- LaSb₂ in No. 64, neutral H in an interstitial position, 24-atom host supercell: DFT (PBE) (remark: doubtful) DOS within ~0.4 eV of EF 0.339 states/eV per atom
- Al₂Ta₃TiC₂ in No. 156, C-site Ge (next to 6 Ta), 1 of 8 replaced: r2SCAN meta-GGA DOS within ~0.4 eV of EF 0.355 states/eV per atom
- TiCoSi in P31m: r2SCAN meta-GGA DOS within ~0.4 eV of EF 0.632 states/eV per atom
- Ta₅Ti₃C₄ in No. 156, Ti-site Zr (site 3 of 3), doped with 11.1% zirconium: DFT (PBEsol) DOS within ~0.4 eV of EF 0.622 states/eV per atom
- Pt₃IrSi₄ in No. 6: DFT (PBE) DOS within ~0.4 eV of EF 0.233 states/eV per atom
- Ga₂RhRu in No. 225: DFT (PBEsol) DOS within ~0.4 eV of EF 0.343 states/eV per atom
- ReMo₃S₆Se₂ in No. 8, neutral Mo interstitial, 24-atom host supercell: DFT (PBE) (remark: doubtful: the cells may differ in a second way, such as a distortion that only some of them made, so their differences needn't come from the stated change) DOS within ~0.4 eV of EF 0.350 states/eV per atom
- Sc₂YN₃ in No. 164, neutral H in an interstitial position, 24-atom host supercell: DFT (PBE) DOS within ~0.4 eV of EF 0.083 states/eV per atom